crystal & symmetry & system & functional & remark & surface energy [J/m2] \\
\hline
GeSiO4 & C2/m & (100) surface, 8.7 Å film & SevenNet-0 (machine-learned potential) & - & 1.60 \\
(110) CuZnO2 surface & Pmma & 5.9 Å film & PBEsol & - & 0.36 \\
(100) NaAg4Br5 surface & C2/m & 12.0 Å film & PET-OMat-S (machine-learned potential) & - & 0.13 \\
HfZrN2 & C2/m & (010) surface, 7.9 Å film & vdW-DF-cx & doubtful: it includes the strain energy of another functional's geometry & 2.96 \\
(010) barium hydride surface & Pnma & 10.3 Å film & PET-MAD-S 1.6 (machine-learned potential) & - & 0.53 \\
(100) Mg5ZnO6 surface & C2/m & 6.3 Å film & MACE-MPA-0 (machine-learned potential) & - & 0.78 \\
(010) TiW surface & Cmmm & 9.0 Å film & PBE & doubtful: it includes the strain energy of another functional's geometry & 2.63 \\
L12 Fe3Pt & Pm-3m & (111) surface, 4.2 Å film & PW91 & doubtful: it includes the strain energy of another functional's geometry & 2.07 \\
(001) TaW2 surface & Fmmm & 6.8 Å film & MACE-MPA-0 (machine-learned potential) & - & 3.33 \\
RuCuAl4 & I422 & (100) surface, 11.9 Å film & PET-MAD-S 1.6 (machine-learned potential) & - & 2.00 \\
(110) AuAlGa surface & F-43m & 6.4 Å film & r²SCAN+D3(BJ) & doubtful: it includes the strain energy of another functional's geometry & 1.32 \\
PdCo2Si6 & P-3m1 & (10-11) surface, 9.3 Å film & PBE & doubtful: it includes the strain energy of another functional's geometry & 1.12 \\
CoPd & C2/m & (001) surface, 4.4 Å film & r2SCAN & doubtful: it includes the strain energy of another functional's geometry & 1.77 \\
(110) RuAl2Co surface & Fm-3m & 6.2 Å film & PBE & doubtful: it includes the strain energy of another functional's geometry & 2.26 \\
LiCrRu2 & Fm-3m & (110) surface, 4.1 Å film & r2SCAN & doubtful: it includes the strain energy of another functional's geometry & 2.14 \\
(010) ScAlN2 surface & Cm & 5.1 Å film & PBE & - & 1.67 \\